Simulation summary

AgCuAl$_{2}$ [P-6m2, #187], +3% equibiaxial strain in (10-10) by PBEsol => lattice parameter c 8.640 angstrom, mass density 6.116 g/cm3, ⟨d$_{NN}$⟩ 2.639 angstrom, shortest center-to-vertex distance in the Al coordination polyhedron 2.579 angstrom, longest Al–neighbour distance in the first coordination sphere 2.935 angstrom, out-of-plane strain ε$_{⊥}$ for the (10-10) orientation -2.228 %
ordered Ag$_{3}$CrO$_{4}$Br$_{0.5}$Cl$_{0.5}$ [P4mm, #99], ε_[100] = -2%, uniaxial by LDA => lattice parameter c 5.252 angstrom, mass density 6.197 g/cm3, ⟨d$_{NN}$⟩ 1.982 angstrom, shortest center-to-vertex distance in the Br coordination polyhedron 2.523 angstrom, longest Br–neighbour distance in the first coordination sphere 2.729 angstrom, average lateral strain 0.903 %
Cu$_{3}$AsSe$_{4}$ [I-42m, #121], +1.5% equibiaxial strain in (100) by PBE => lattice parameter c 11.36 angstrom, mass density 5.368 g/cm3, ⟨d$_{NN}$⟩ 2.431 angstrom, shortest center-to-vertex distance in the Se coordination polyhedron 2.417 angstrom, longest Se–neighbour distance in the first coordination sphere 2.515 angstrom, out-of-plane strain ε$_{⊥}$ for the (100) orientation -1.873 % [measured: unstrained Cu3AsSe4 (I-42m): a = 5.57, c = 10.957 Å (298 K), density 5.61 g/cm³]
ordered Sn$_{0.25}$Ge$_{0.75}$ [P-4m2, #115], -1% equibiaxial strain in (100) by PBE => lattice parameter c 5.952 angstrom, mass density 5.266 g/cm3, ⟨d$_{NN}$⟩ 2.552 angstrom, shortest center-to-vertex distance in the Sn coordination polyhedron 2.641 angstrom, longest Sn–neighbour distance in the first coordination sphere 2.649 angstrom, out-of-plane strain ε$_{⊥}$ for the (100) orientation 0.543 %
Ba2TiNbO6 [P4/mmm], -2% uniaxial strain along [100] by PBE => lattice parameter c 8.209 angstrom, mass density 6.292 g/cm3, ⟨d$_{NN}$⟩ 2.182 angstrom, shortest center-to-vertex distance in the Ti coordination polyhedron 2.002 angstrom, longest Ti–neighbour distance in the first coordination sphere 2.062 angstrom, average lateral strain 0.518 %
RhCo [R-3m], -1% uniaxial strain along [11-20] by PBE => lattice parameter c 12.76 angstrom, mass density 10.47 g/cm3, ⟨d$_{NN}$⟩ 2.615 angstrom, shortest center-to-vertex distance in the Rh coordination polyhedron 2.615 angstrom, longest Rh–neighbour distance in the first coordination sphere 2.649 angstrom, average lateral strain 0.267 %
ScGa3O6 [R3], +2.25% uniaxial strain along [11-20] by PBE => lattice parameter c 13.77 angstrom, mass density 5.481 g/cm3, ⟨d$_{NN}$⟩ 1.964 angstrom, shortest center-to-vertex distance in the Ga coordination polyhedron 1.941 angstrom, longest Ga–neighbour distance in the first coordination sphere 2.186 angstrom
SbFeSe$_{3}$ [R3, #146], ε_[11-20] = +1.6%, uniaxial by PBEsol => lattice parameter c 16.82 angstrom, mass density 6.211 g/cm3, ⟨d$_{NN}$⟩ 2.482 angstrom, shortest center-to-vertex distance in the Se coordination polyhedron 2.408 angstrom, longest Se–neighbour distance in the first coordination sphere 2.885 angstrom, average lateral strain -0.576 %
MoB [I41/amd], +3% uniaxial strain along [100] by PBEsol => lattice parameter c 16.77 angstrom, mass density 8.590 g/cm3, ⟨d$_{NN}$⟩ 2.098 angstrom, shortest center-to-vertex distance in the B coordination polyhedron 1.854 angstrom, longest B–neighbour distance in the first coordination sphere 1.902 angstrom, average lateral strain -0.773 % [measured: unstrained MoB (B_g (MoB type), I41/amd): a = 3.103, c = 16.95 Å; unstrained MoB (α, I41/amd): density 8.65 g/cm³]
NaGa4 [I4/mmm], -3.6% biaxial strain in the (001) plane by PBEsol (remark: doubtful) => lattice parameter c 11.44 angstrom, ⟨d$_{NN}$⟩ 2.658 angstrom, longest Na–neighbour distance in the first coordination sphere 3.503 angstrom [measured: unstrained NaGa4 (Al4Ba type, I4/mmm): a = 4.223, c = 11.19 Å]
LiSbO$_{2}$ [P3m1, #156], pressure: 1 GPa by PBE+D3(BJ) (remark: doubtful) => lattice parameter c 4.595 angstrom
Ni2AsBr [P-4m2], under uniaxial strain of +3.6% in the [100] direction by PBEsol => lattice parameter c 6.607 angstrom, mass density 6.215 g/cm3, ⟨d$_{NN}$⟩ 2.303 angstrom, shortest center-to-vertex distance in the Ni coordination polyhedron 2.259 angstrom, longest Ni–neighbour distance in the first coordination sphere 2.418 angstrom, average lateral strain -0.790 %
24R-carborundum, ε_[11-20] = +0.75%, uniaxial by PBE => lattice parameter c 60.67 angstrom, mass density 3.158 g/cm3, ⟨d$_{NN}$⟩ 1.895 angstrom, shortest center-to-vertex distance in the C coordination polyhedron 1.894 angstrom, longest C–neighbour distance in the first coordination sphere 1.903 angstrom, average lateral strain -0.108 % [measured: unstrained SiC (21R, R3m): a = 3.08, c = 52.89 Å; unstrained SiC (α (mainly 6H), P63mc): density 3216 kg/m³ (ceramic, hot-pressed, Al-based sintering aid)]
ordered W$_{0.5}$Mo$_{0.5}$ [R3, #146], ε_[1-100] = -0.5%, uniaxial by PBE => lattice parameter c 8.778 angstrom, mass density 14.38 g/cm3, ⟨d$_{NN}$⟩ 2.599 angstrom, shortest center-to-vertex distance in the W coordination polyhedron 2.524 angstrom, longest W–neighbour distance in the first coordination sphere 3.110 angstrom, average lateral strain 0.171 %
Ba$_{2}$GaTaO$_{6}$ [P4/mmm, #123], +2.4% equibiaxial strain in (100) by PBEsol => lattice parameter c 8.347 angstrom, mass density 7.617 g/cm3, ⟨d$_{NN}$⟩ 2.142 angstrom, shortest center-to-vertex distance in the Ga coordination polyhedron 1.977 angstrom, out-of-plane strain ε$_{⊥}$ for the (100) orientation -1.365 %
ordered CuIn$_{0.5}$Al$_{0.5}$Se$_{2}$ [I-4, #82], ε_[100] = +3%, uniaxial by PBEsol => lattice parameter c 11.19 angstrom, mass density 5.315 g/cm3, ⟨d$_{NN}$⟩ 2.429 angstrom, shortest center-to-vertex distance in the Se coordination polyhedron 2.396 angstrom, longest Se–neighbour distance in the first coordination sphere 2.611 angstrom, average lateral strain -1.145 %
Ba$_{3}$TaTi$_{2}$O$_{9}$ [P4/mmm, #123], ε_[100] = -3%, uniaxial by PBE => lattice parameter c 12.42 angstrom, mass density 6.890 g/cm3, ⟨d$_{NN}$⟩ 2.158 angstrom, shortest center-to-vertex distance in the O coordination polyhedron 1.972 angstrom, longest O–neighbour distance in the first coordination sphere 2.216 angstrom, average lateral strain 0.850 %
diphosphorus triselenide [P2$_{1}$/c, #14], ε_[100] = +2.4%, uniaxial by PBE+D3(BJ) (remark: doubtful) => lattice parameter c 8.309 angstrom
Rb$_{2}$Sn$_{2}$O$_{5}$ [P4/mmm, #123], ε_[100] = -2.4%, uniaxial by PBE => lattice parameter c 9.366 angstrom, mass density 5.376 g/cm3, ⟨d$_{NN}$⟩ 2.232 angstrom, shortest center-to-vertex distance in the Sn coordination polyhedron 2.031 angstrom, longest Sn–neighbour distance in the first coordination sphere 2.073 angstrom, average lateral strain 1.020 %
lead(II) titanate [P4mm, #99], +3.6% equibiaxial strain in (100) by LDA => lattice parameter c 4.174 angstrom, mass density 7.983 g/cm3, ⟨d$_{NN}$⟩ 1.989 angstrom, shortest center-to-vertex distance in the Pb coordination polyhedron 2.467 angstrom, longest Pb–neighbour distance in the first coordination sphere 2.797 angstrom, out-of-plane strain ε$_{⊥}$ for the (100) orientation -2.424 % [measured: unstrained PbTiO3 (tetragonal perovskite, P4mm): a = 3.902, c = 4.156 Å (single crystal, 298 K, neutron diffraction); unstrained PbTiO3 (tetragonal, P4mm): density 7.999 g/cm³ (single crystal)]
zinc germanium dinitride [R-3m, #166] by PBE (remark: doubtful) => lattice parameter c 15.28 angstrom
GaAlP2 [P-4m2], +0.8% uniaxial strain along [100] by PBE => lattice parameter c 5.481 angstrom, mass density 3.143 g/cm3, ⟨d$_{NN}$⟩ 2.384 angstrom, shortest center-to-vertex distance in the Al coordination polyhedron 2.380 angstrom, longest Al–neighbour distance in the first coordination sphere 2.386 angstrom, average lateral strain -0.184 %
corundum-type Ti2O3 [R-3c], +0.5% biaxial strain in the (10-10) plane by PBEsol => lattice parameter c 13.95 angstrom, mass density 4.660 g/cm3, ⟨d$_{NN}$⟩ 2.002 angstrom, shortest center-to-vertex distance in the Ti coordination polyhedron 2.001 angstrom, longest Ti–neighbour distance in the first coordination sphere 2.060 angstrom, out-of-plane strain ε$_{⊥}$ for the (10-10) orientation -0.496 % [measured: unstrained Ti2O3 (corundum type, R-3c): a = 5.148, c = 13.63 Å; unstrained Ti2O3 (α-Al2O3 type, R-3c): density 4.58 g/cm³ (296 K, X-ray density)]
WC-type molybdenum monophosphide, ε_[11-20] = +1.2%, uniaxial by PBE => lattice parameter c 3.186 angstrom, mass density 7.207 g/cm3, ⟨d$_{NN}$⟩ 2.459 angstrom, shortest center-to-vertex distance in the P coordination polyhedron 2.459 angstrom, longest P–neighbour distance in the first coordination sphere 2.466 angstrom, average lateral strain -0.290 % [measured: unstrained MoP (P-6m2): density 7.34 g/cm³; unstrained MoP (WC type, hexagonal, P-6m2): a = 3.23, c = 3.207 Å]
SnSb$_{7}$ [R3m, #160], ε_[11-20] = -0.5%, uniaxial by PBE => lattice parameter c 11.69 angstrom, mass density 6.382 g/cm3, ⟨d$_{NN}$⟩ 2.933 angstrom, shortest center-to-vertex distance in the Sb coordination polyhedron 2.919 angstrom, longest Sb–neighbour distance in the first coordination sphere 3.458 angstrom, average lateral strain 0.181 %
indium gallium zinc oxide [R3m, #160], ε_[11-20] = -1%, uniaxial by PBEsol => lattice parameter c 25.87 angstrom, mass density 6.379 g/cm3, ⟨d$_{NN}$⟩ 1.983 angstrom, shortest center-to-vertex distance in the Ga coordination polyhedron 1.908 angstrom, longest Ga–neighbour distance in the first coordination sphere 1.977 angstrom, average lateral strain 0.349 % [measured: InGaZnO4 (R-3m): density 6.1 g/cm³ (single crystal, epitaxial film, X-ray reflectivity)]
Hf$_{4}$CN$_{2}$ [I-4m2, #119], -2.4% equibiaxial strain in (100) by PBEsol => lattice parameter c 8.887 angstrom, mass density 13.90 g/cm3, ⟨d$_{NN}$⟩ 2.178 angstrom, shortest center-to-vertex distance in the N coordination polyhedron 2.141 angstrom, longest N–neighbour distance in the first coordination sphere 2.302 angstrom, out-of-plane strain ε$_{⊥}$ for the (100) orientation 1.941 %
CoNiSnSi [P4mm, #99] by LDA (remark: doubtful) => lattice parameter c 5.150 angstrom
AuAlS$_{2}$ [P4/mmm, #123], -0.5% equibiaxial strain in (010) by rev-vdW-DF2 => lattice parameter c 5.091 angstrom, mass density 6.869 g/cm3, ⟨d$_{NN}$⟩ 2.545 angstrom, shortest center-to-vertex distance in the Au coordination polyhedron 2.545 angstrom, longest Au–neighbour distance in the first coordination sphere 2.615 angstrom, out-of-plane strain ε$_{⊥}$ for the (010) orientation 0.519 %
Sc3AlN4 [R-3m], -0.5% uniaxial strain along [11-20] by PBE => lattice parameter c 30.51 angstrom, mass density 4.212 g/cm3, ⟨d$_{NN}$⟩ 2.190 angstrom, shortest center-to-vertex distance in the Al coordination polyhedron 2.122 angstrom, longest Al–neighbour distance in the first coordination sphere 2.141 angstrom, average lateral strain 0.109 %
Hg2SeTe [R3m] by PBE (remark: doubtful) => lattice parameter c 22.38 angstrom
Al$_{3}$PAs$_{2}$ [I-4m2, #119], ε_[100] = -2.25%, uniaxial by PBE => lattice parameter c 17.11 angstrom, mass density 3.247 g/cm3, ⟨d$_{NN}$⟩ 2.424 angstrom, shortest center-to-vertex distance in the As coordination polyhedron 2.451 angstrom, longest As–neighbour distance in the first coordination sphere 2.466 angstrom, average lateral strain 0.543 %